{"compound": "MgCdZn2Te4", "space_group": "I-42m", "method": "r2SCAN", "mean atomic volume [A^3/atom]": 32}
{"compound": "Sc4N3Br", "space_group": "P3m1, trigonal", "method": "r2SCAN", "largest site-resolved magnetic moment [μB]": 0.16, "volume magnetization μ0M [T]": 0.05, "absolute DOS spin polarization at EF [%]": 23, "ferromagnetic stabilization energy relative to the lowest competing magnetic order [meV per magnetic atom]": 6.8}
{"compound": "GaV3O9", "space_group": "C2/c, monoclinic", "method": "r2SCAN", "mean atomic volume [A^3/atom]": 15}
{"compound": "Tl4Cu3CdF12", "space_group": "Im-3, cubic", "method": "r2SCAN", "rigidity modulus [GPa]": 26, "elastic modulus (E) [GPa]": 68}
{"compound": "Hf7Te8", "space_group": "P4mm, tetragonal", "method": "r2SCAN+D4", "D_calc [g/cm3]": 9.29, "energy relative to competing phases [meV atom⁻¹]": 45, "DOS at the Fermi level [per eV per atom]": 0.22}
{"compound": "PdSiSe3", "space_group": "C2/m, monoclinic", "method": "r2SCAN+rVV10", "D_calc [g/cm3]": 5.17, "energy relative to competing phases [meV atom⁻¹]": -1, "cohesive energy (E_coh) [eV/atom]": 3.93}
{"compound": "Ba7Ru8O32", "space_group": "P1, triclinic", "method": "r2SCAN", "remark": "the magnetic order is undecided", "absolute DOS spin polarization at EF [%]": 86, "ferromagnetic stabilization energy relative to the lowest competing magnetic order [meV per magnetic atom]": 0.0}
{"compound": "La2SiC", "space_group": "Cmcm, orthorhombic", "method": "r2SCAN", "D_calc [g/cm3]": 5.57, "energy relative to competing phases [meV atom⁻¹]": 214, "cohesive energy (E_coh) [eV/atom]": 5.40, "DOS at the Fermi level [per eV per atom]": 0.41}
{"compound": "Mo3ON", "space_group": "P-3m1, trigonal", "system": "(01-15) facet", "method": "r2SCAN", "remark": "perhaps lowered by a distortion", "γ_surf [J/m2]": 2.5}
{"compound": "BaCa4Cu2N4", "space_group": "P4/ncc", "system": "(100) surface", "method": "r2SCAN", "γ_surf [J/m2]": 0.8}
{"compound": "Cu4ScIn3Si4S16", "space_group": "P-4, tetragonal", "method": "r2SCAN", "bulk modulus B [GPa]": 47}
{"compound": "pyrochlore Pb2Os2O7", "method": "r2SCAN", "largest site-resolved magnetic moment [μB]": 0.92, "volume magnetization μ0M [T]": 0.00, "ferromagnetic stabilization energy relative to the lowest competing magnetic order [meV per magnetic atom]": -100}
{"compound": "ordered Mg0.75Zn0.25O", "space_group": "Pmmm, orthorhombic", "method": "r2SCAN", "rigidity modulus [GPa]": 116, "elastic modulus (E) [GPa]": 284}
{"compound": "Na2Zn11S12", "space_group": "P-4m2, tetragonal", "system": "gap: HSE06, wavelength: 589, thickness: 500", "method": "r2SCAN+rVV10 with independent particles and HSE06's gap, at 589 nm", "sub-direct-gap refractive index n(589 nm)": 2.35, "Δn at 589 nm (for hν < direct Eg)": 0.001}
{"compound": "GaSnI4", "space_group": "C2/m", "method": "r2SCAN", "mean atomic volume [A^3/atom]": 43}
{"compound": "Tl2Cd5Te8", "space_group": "I-4m2, tetragonal", "method": "HSE06", "calculated bandgap energy [eV]": 0.8}